## interstitial H near the interface of amorphous HfO2 on amorphous In3GaZn2O8, 3.0 Å into the amorphous In3GaZn2O8 from interface 1, bonded to 1 O at charge +1, bonded to 1 Hf + 1 Zn at charge -1
HSE06 results
remark: one site in one model; one charge is only metastable; this method missed its lab check
Et − Ev (+1/0), a-In₃GaZn₂O₈: 5.32 eV
trap depth below the conduction band of amorphous In₃GaZn₂O₈, +1/0 transition: -3.06 eV
Et − Ev (+1/0), a-HfO₂: 5.62 eV
trap depth below the conduction band of amorphous HfO₂, +1/0 transition: -0.07 eV

## vacancy-compensated Ca-doped Pca2₁ Hf₀.₅Zr₀.₅O₂, Ca on 3.12% of cation sites and vacancies on 1.56% of O sites, single-domain (111) epitaxial film at +3% in-plane biaxial strain, single Zr₁₆Hf₁₅CaO₆₃ SQS, 1 ∥ long axis, 3 ∥ polarization defined relative to the fluorite phase
r2SCAN+rVV10 results
remark: not checked against measurements
piezoelectric coefficient e33: -1.27 C/m²
piezoelectric coefficient e31: -2.64 C/m²
piezoelectric coefficient e32: -1.98 C/m²
piezoelectric coefficient e15: -0.40 C/m²
piezoelectric coefficient e24: 0.82 C/m²

## a-TiO₂ (4.1 OH/nm²), reaction [C4H12NSi]* + Ru(tmm)(CO)3 → [C4H12NSi]Ru(tmm)(CO)2* + CO (Ru(tmm)(CO)3 = tricarbonyl(trimethylenemethane)ruthenium) at a full inhibitor layer of bis(dimethylamino)dimethylsilane (bound by SiMe2(NMe2)2 + H* → SiC4H12N* + C2H7N; 2.0 per nm²), less one molecule per cell,, 1.46 nm² supercell
optB88-vdW//r2SCAN+rVV10 results
remark: not checked against measurements; an unconfirmed saddle; one patch of a glass that a learned potential made
transition-state energy referenced to the reactants at infinite separation: 1.25 eV
activation energy from the adsorbed state: 2.19 eV

## BN (space group F4̄3m), substitutional Si on the B site, q = +1, defect density 1×10²⁰ cm⁻³, RTA at 300 K, without phonon-carrier scattering
r2SCAN + T-matrix and Boltzmann transport results
remark: this method missed its lab check on dopants that give free carriers; the defect's scattering is probably a little low
cut-off frequency below which phonon modes account for 50% of the lattice heat conduction: 7.7 THz
phonon mean free path at 50% cumulative thermal conductivity: 380 nm

## amorphous Ga-Zn oxide (Ga:Zn = 1:2), O atom (bonded to 2 Ga and 1 Zn at 1.82 to 1.98 Å) (the higher in coupling of 2 such), defect-free, quenched sample 1
r2SCAN with semicore states results
remark: such values missed their lab check; a learned potential made the glass
nuclear quadrupole coupling constant C_Q of ¹⁷O: 6.07 MHz

## fluorine-on-oxygen substitutional defect in amorphous indium-gallium-zinc oxide (In:Ga:Zn molar ratio of 5:1:3), O site originally coordinated by Ga (1.85 Å) and two Zn (1.94 and 1.95 Å)
HSE06 (relaxed in HSE06) results
remark: a learned potential made the glass; not checked against measurements; one site in one model
E_CBM - E(+/-): -0.57 eV

## zinc-blende InP (space group F-43m), Sb on P's site
r2SCAN+rVV10 with HSE06 band edges results
sole stable charge state: 0.00 e

## an isolated pair of neutral Mn and Sb atoms, lowest electronic state found, relative to the separate atoms
scalar-relativistic r2SCAN results
remark: not checked against measurements
V(r = 0.3 Å): 8105.1 eV
V(r = 0.35 Å): 5470.7 eV
V(r = 0.4 Å): 3832.2 eV
V(r = 0.45 Å): 2772.3 eV
V(r = 0.5 Å): 2026.7 eV
V(r = 0.6 Å): 1086.7 eV